formula; space group; case; functional; result
antiperovskite ZnNi3C; -; -; DFT-LDA; density of states within about 0.4 eV of the Fermi energy 0.705 states/eV per atom
ZrTiMoCu; F-43m; neutral Cu-on-Zr antisite, 32-atom cell; GGA-PBEsol; density of states within about 0.4 eV of the Fermi energy 0.788 states/eV per atom
Sc8C2N3; C2/m; (1 1 0)-oriented surface, film 5.5 angstroms in thickness; HSE; work function Φ 3.12 eV
HfBi2SrO6; R3; -; HSE; "calculated widest DOS gap near the Fermi level E_F 4.271 eV; calculated HOMO-LUMO gap 4.271 eV"